First-principles data

| compound | symmetry | system | method | remark | result | observed |
|---|---|---|---|---|---|---|
| Hf4CN3 | R-3m | - | DFT-r2SCAN | - | modulus of rigidity (G) 180 GPa; Young modulus 443 GPa | - |
| orthorhombic thorium digermanide (ThGe2) | Cmcm, #63 | - | DFT-r2SCAN | - | E_form -0.65 eV per atom | - |
| tetragonal Fe2RhPt4Cu intermetallic | P4mm, #99 | - | DFT-r2SCAN | - | E_form -0.23 eV per atom | - |
| SrCaAl4O8 | P21 | (010) surface | DFT-r2SCAN | - | γ_surf 1.52 J/m2 | - |
| monoclinic GeVTe6 (100) surface | C2/m, #12 | - | r²SCAN+rVV10 | - | γ_surf 0.17 J/m2 | - |
| tetragonal LaPd2Al2 intermetallic | P4/nmm, #129 | (102) slab | r²SCAN+rVV10 | - | γ_surf 1.52 J/m2 | - |
| orthorhombic cadmium beryllium telluride (CdBe2Te3) | Cmc21, #36 | - | r²SCAN+rVV10 | - | cell volume per atom 25.9 Å^3/atom | - |
| hexagonal Mg10Zn3Ga3 intermetallic | P-62m, #189 | - | r²SCAN, harmonic | - | lowest zone-center optical phonon frequency from r2SCAN (imaginary modes shown as negative) -23 cm⁻¹; highest Γ-point phonon frequency without LO-TO splitting (r2SCAN) 360 cm⁻¹; r2SCAN minimum phonon frequency ω_min over cell-doubling modes (< 0 if imaginary) -24 cm⁻¹; frequency of the most unstable phonon mode from r2SCAN (negative, or 0 if all modes are stable) -24 cm⁻¹; highest r2SCAN phonon frequency 360 cm⁻¹ | - |
| hexagonal ScNi5 intermetallic | P6/mmm, #191 | - | DFT-r2SCAN | - | magnetization M 0.32 μ_B/atom | - |
| K2NiF4-type TiEu2O4 | - | - | DFT-r2SCAN | - | elongation ratio of the Wulff shape 1; equilibrium morphology flatness 1.07; proportion of the equilibrium particle surface occupied by the dominant facet type 30 %; Wulff-shape surface energy Σγ_hkl A_hkl/ΣA_hkl 1.099 J/m2; E_form (5 nm NP) -3.243 eV per atom; sphericity of the Wulff shape 0.92 | - |
| monoclinic Na2Ge3P3 | C2/m, #12 | - | DFT-HSE06 | - | calculated energy band gap 1.72 eV | - |
| hexagonal cobalt cyanamide (CoCN2) | P63/mmc, #194 | interstitial phosphorus | DFT-r2SCAN | - | single-atom phosphorus binding energy in the host -3.85 eV; volume occupied by a single inserted P atom 21.3 Å³; ΔM_tot of the cell on adding one P atom 1 μB | - |
| monoclinic Zn2Si2SbAs3 (001) surface | C2, #5 | - | r²SCAN+rVV10 | - | ionization potential 4.85 eV | - |
| Mg4Ni | P4/nbm | - | DFT-r2SCAN | - | E_form 0.06 eV per atom | - |
| MoB | P-6m2 | - | DFT-r2SCAN | - | ρ_calc 7.81 g/cc; atomisation energy per atom 5.82 eV per atom; N(E_F) 0.853 per eV per atom | MoB (α, tetragonal, I41/amd): density = 8.77 g/cm³ (theoretical density) |
| TmAgSn | P63mc | - | r²SCAN+rVV10 | - | modulus of rigidity (G) 48 GPa; Young modulus 121 GPa | - |
| monoclinic manganese zirconium nitride (MnZr2N3) | C2/m, #12 | - | DFT-r2SCAN | - | ρ_calc 6.57 g/cc; energy above the lowest-energy combination of other phases 37 meV per atom; atomisation energy per atom 6.31 eV per atom; N(E_F) 0.21 per eV per atom | - |
| orthorhombic La2Pd3Cd intermetallic | Pnma, #62 | - | DFT-r2SCAN | - | E_form -0.78 eV per atom | - |
| LiTaO2 | P63/mmc | - | r²SCAN+rVV10 | - | magnetization M 0.00 μ_B/atom | - |
| hexagonal GaSrAsO | P63mc, #186 | - | DFT-r2SCAN | - | magnetization M 0.00 μ_B/atom | - |
| monoclinic silver zinc indium telluride (AgZnInTe3) | Cm, #8 | (100) slab | DFT-r2SCAN | may be polar | γ_surf 0.36 J/m2 | - |
| triclinic bismuth(III) azide (Bi(N3)3) | P-1, #2 | - | HSE06+D3 | - | E_form 0.64 eV per atom | - |
| monoclinic Na2AsSe2S (110) surface | C2/m, #12 | - | band alignment in G0W0 (on r²SCAN's bands) | the crystal distorts in a learned potential | IP (G0W0) 6.30 eV; EA (G0W0, most stable surface) 3.60 eV | - |
| C14 Os2Zr (10-13) surface | - | - | DFT-r2SCAN | - | γ_surf 2.78 J/m2 | - |